{"compound": "Sc2MgZrRh4", "space_group": "R-3m", "method": "r²SCAN", "mean atomic volume [Å3/atom]": 16.4}
{"compound": "TiTaMoCo intermetallic", "space_group": "F-43m, #216", "method": "r²SCAN", "spectral position of the reflectivity minimum [nm]": 630, "reflectance at the dip [%]": 57}
{"compound": "Hf8C3N3S2", "space_group": "P-3m1, #164", "method": "r²SCAN", "absorption cross section per particle volume (C_abs/V) for a small sphere immersed in water, 400 to 700 nm [μm²/μm³]": 24, "absorption cross section per particle volume (C_abs/V) for a small sphere immersed in water, 700 to 1350 nm [μm²/μm³]": 4.0}
{"compound": "Y2PdZn3", "space_group": "Pmm2", "method": "r²SCAN", "real part of the dielectric function at 633 nm": -13, "absorptive part ε2 of the complex permittivity for 633 nm light": 12}
{"compound": "calcium cobalt germanide (CaCo3Ge2)", "space_group": "P6/mmm, #191", "method": "r²SCAN", "interband ε2 at 3 eV": 11, "interband ε2 at 5 eV": 7.8}
{"compound": "ErYCu2O4", "space_group": "P-3m1", "method": "r²SCAN", "me* (DOS) [mₑ]": 2.1, "CB effective density of states at 300 K [cm^-3]": 7.7e+19, "energy separation between the two lowest conduction bands [eV]": 0.48, "hole effective mass [mₑ]": 3.5, "mdh* [mₑ]": 13, "VB effective density of states at 300 K [cm^-3]": 1.2e+21}
{"compound": "LiCa2C3H", "space_group": "P4/mbm, #127", "method": "HSE06", "computed minimum direct band gap [eV]": 2.35, "computed SOC-corrected band gap [eV]": 1.99}
{"compound": "C15H17N3O3", "space_group": "P-1, #2", "method": "r2SCAN+rVV10", "average net Bader charge per C atom [e]": 0.42, "average net Bader charge per H atom [e]": 0.08, "average net Bader charge per O atom [e]": -1.18, "average net Bader charge per N atom [e]": -1.33}
{"compound": "ZnAl2B28", "space_group": "P1", "method": "r²SCAN", "E_f [eV atom⁻¹]": -0.04}
{"compound": "TaPd6Ga intermetallic", "space_group": "P4/mmm, #123", "method": "r²SCAN", "remark": "metallic, and in good metals electrons carry most of the heat", "bulk modulus divided by modulus of rigidity": 2.31, "longitudinal sound velocity [km s⁻¹]": 5.01, "sound velocity vT (shear mode) [km s⁻¹]": 2.63, "Debye-averaged speed of sound [km s⁻¹]": 2.94, "ΘD [K]": 355, "κph,min [W/(m·K)]": 0.94}
{"compound": "thallium neodymium promethium telluride (Tl3NdPm2Te6)", "space_group": "C2/m, #12", "method": "r2SCAN+rVV10", "E_f [eV atom⁻¹]": -1.25}
{"compound": "YPd9Ga2 intermetallic", "space_group": "P4/mmm, #123", "method": "r²SCAN", "density of electronic states at εF [per eV per atom]": 0.66}
{"compound": "YBiO2Se", "space_group": "P2_1/m, #11", "method": "r²SCAN", "nearest-neighbour Bi–O distance [Å]": 2.23, "nearest-neighbour Y–O distance [Å]": 2.25, "nearest-neighbour Y–Se distance [Å]": 2.90}
{"compound": "rubidium lutetium copper telluride (RbLuCuTe3)", "space_group": "Cmcm, #63", "method": "r2SCAN+rVV10", "absorption cross section per particle volume (C_abs/V) for a small sphere immersed in water, 400 to 700 nm [μm²/μm³]": 4.5, "absorption cross section per particle volume (C_abs/V) for a small sphere immersed in water, 700 to 1350 nm [μm²/μm³]": 16}
{"compound": "AgZnRhF6", "space_group": "P-31c", "method": "HSE06", "computed minimum direct band gap [eV]": 4.03, "computed SOC-corrected band gap [eV]": 3.87}
{"compound": "NiTe6O13", "space_group": "R-3, #148", "method": "r2SCAN+U", "occupation n_2p per O atom": 5.0, "VBM-referenced center of mass of the occupied O 2p partial DOS [eV]": -2.99}
{"compound": "Nb4Fe2In5 intermetallic", "space_group": "P2/m, #10", "method": "r²SCAN", "mean atomic volume [Å3/atom]": 18.7}
{"compound": "MgMn2O(PO4)2", "space_group": "Pnma, #62", "method": "r2SCAN+U", "mean atomic volume [Å3/atom]": 11.4}
{"compound": "potassium neptunium vanadium chloride (KNpVCl6)", "space_group": "P-31c, #163", "method": "r2SCAN+U+rVV10", "net magnetic moment μ [μB per atom]": 0.00}
{"compound": "Sc2PdAu intermetallic", "space_group": "P4/mmm, #123", "method": "r²SCAN", "average net Bader charge per Sc atom [e]": 1.63, "average net Bader charge per Pd atom [e]": -1.62, "average net Bader charge per Au atom [e]": -1.64}
{"compound": "La6SbP2Te3", "space_group": "C2/m, #12", "method": "r2SCAN+rVV10", "interband ε2 at 0.5 eV": 34, "interband ε2 at 0.75 eV": 13, "interband ε2 at 1 eV": 6.4, "interband ε2 at 1.25 eV": 2.8, "interband ε2 at 1.5 eV": 1.5, "interband ε2 at 2 eV": 3.3}
{"compound": "Na2MnP2O7", "space_group": "P1", "method": "r2SCAN+U", "electron mass 13° off the ab-plane normal [mₑ]": 0.51, "effective electron mass at 21° to the a* axis [mₑ]": 0.52, "electron effective mass along a direction 15° from [110] [mₑ]": 0.53}
{"compound": "thallium bismuth scandium telluride (Tl3Bi2ScTe6)", "space_group": "C2/m, #12", "method": "r2SCAN+rVV10", "average net Bader charge per Tl atom [e]": 0.46, "average net Bader charge per Bi atom [e]": 0.84, "average net Bader charge per Sc atom [e]": 1.70, "average net Bader charge per Te atom [e]": -0.79}
{"compound": "nickel aluminum antimonide (Ni9Al2Sb)", "space_group": "P4/mmm, #123", "method": "r²SCAN", "nickel 3d density of states at the Fermi energy per eV per nickel atom": 0.57, "aluminum 3p density of states at the Fermi energy per eV per aluminum atom": 0.088, "antimony 5s density of states at the Fermi energy per eV per antimony atom": 0.007, "antimony 5p density of states at the Fermi energy per eV per antimony atom": 0.11}